{"compound": "Y2ScInN4", "space_group": "R-3m", "system": "(11-20) surface, 5.1 Å film", "method": "PBE", "E_vac − E_VBM [eV]": 3.33}
{"compound": "ordered CdTe₀.₅Se₀.₅", "space_group": "P-4m2", "method": "bond-order (force field)", "average volume per atom [Å³ per atom]": 30.6}
{"compound": "lithium calcium germanate", "space_group": "I-42m", "system": "(100)-oriented surface, 5.1 Å thick", "method": "PBEsol", "surface energy [J m-2]": 0.97}
{"compound": "Al3N2P", "space_group": "Imm2", "system": "(100) surface, 10.0 Å film", "method": "LAK", "calculated lowest direct bandgap [eV]": 2.482}
{"compound": "carborundum", "space_group": "Imm2", "system": "neutral silicon monovacancy (VSi), +2.25% biaxial (110) strain, 32-atom supercell, Si-rich conditions", "method": "PBE", "defect formation energy [eV]": 7.43}
{"compound": "Si₅C", "system": "(11-20)-cut slab, ≈7-Å-thick layer, film plane {110} in the underlying cubic frame, outermost Si exchanged for Ge", "method": "PBE+D3", "workfunction [eV]": 4.58}
{"compound": "ordered Pt₅InAs₀.₅P₀.₅", "space_group": "Pmmm", "system": "neutral phosphorus-on-indium antisite (PIn), supercell size: 28 atoms", "method": "optB88-vdW", "DOS near EF (about ±0.4 eV) [states/eV per atom]": 0.319}
{"compound": "Cu₂ZrPd", "space_group": "P4/mmm", "method": "PBEsol", "DOS near EF (about ±0.4 eV) [states/eV per atom]": 0.783}
{"compound": "LuRu₂Si₂", "space_group": "I4/mmm", "system": "(100)-oriented surface, 6.2 Å thick", "method": "r2SCAN", "calculated electronic band gap [eV]": 0.00}
{"compound": "NiIr₃", "space_group": "Pm-3m", "method": "PBE", "average volume per atom [Å³ per atom]": 13.8}
{"compound": "MgCd3O4", "space_group": "Amm2", "system": "(010) surface, 4.3 Å film", "method": "PBEsol", "surface energy [J m-2]": 2.13}
{"compound": "C15 MgCu₂", "system": "neutral copper monovacancy (VCu), 24-atom cell, Mg-rich growth conditions", "method": "PBE", "defect formation energy [eV]": 0.88}
{"compound": "Ge3C", "space_group": "P3m1", "method": "PBEsol", "lattice parameter a [Å]": 3.589, "cell parameter along the c axis [Å]": 6.133}
{"compound": "In₂AlAs₂Sb", "space_group": "P3m1", "method": "PBEsol", "isotropic shear modulus μ (Hill approximation) [GPa]": 25.34, "Hill-averaged Young's modulus [GPa]": 65.87, "elastic tensor component C11 [GPa]": 91.62, "elastic tensor component C12 [GPa]": 38.87, "elastic tensor component C13 [GPa]": 31.77}
{"compound": "Zr4Al2CO", "space_group": "P-3m1", "system": "neutral Al vacancy, 32-atom cell, from the pure elements", "method": "PBE", "remark": "doubtful: it includes the strain energy of another functional's geometry", "defect formation energy [eV]": 2.67}
{"compound": "LaSi₂NbO₈", "space_group": "I-4m2", "system": "(100)-oriented surface, 10.3 Å thick", "method": "LDA", "electron affinity [eV]": 4.79}
{"compound": "gallium monophosphide", "system": "(110)-cut slab, t ≈ 10 Å, outermost P atoms replaced with Sb", "method": "r2SCAN", "electron affinity [eV]": 4.10}
{"compound": "scheelite-type BaWO4", "space_group": "I41/a", "system": "(001) surface, 12.9 Å film", "method": "PBE", "average nearest-neighbour interatomic distance [Å]": 1.966, "film thickness t from the outermost nuclear positions [Å]": 11.54, "shortest interatomic distance [Å]": 1.788}
{"compound": "ordered In₀.₅Ga₀.₅S", "space_group": "Pmn2₁", "system": "(100)-oriented surface, 5.7 Å thick", "method": "rev-vdW-DF2", "E_vac − E_VBM [eV]": 5.56}
{"compound": "ordered Ga₀.₂Al₀.₈P₀.₂As₀.₈", "space_group": "R3m", "method": "PBEsol+D3(BJ)-ATM", "formation enthalpy [eV per atom]": -0.38}
{"compound": "BAl₃P₂As₂", "space_group": "P3m1", "system": "neutral arsenic-on-aluminum antisite (AsAl) (next to 4 As), supercell size: 32 atoms, reference: pure elements", "method": "PBEsol", "remark": "doubtful", "defect formation energy [eV]": 2.04}
{"compound": "Ba₄Zr₃PbO₁₂", "space_group": "Im-3m", "method": "SevenNet-0 (machine-learned potential)", "B0 [GPa]": 136}
{"compound": "W₄S₃O₅", "space_group": "Cm", "system": "freestanding sheet, number of layers: 2", "method": "optB88-vdW", "remark": "doubtful", "E_vac − E_VBM [eV]": 4.88}
{"compound": "Cd₂ZnS₂Se", "space_group": "P3m1", "system": "gold dopant on a zinc site (AuZn), 1 of 4 replaced", "method": "PET-OMat-S (machine-learned potential)", "substitutional energy [eV]": 1.98}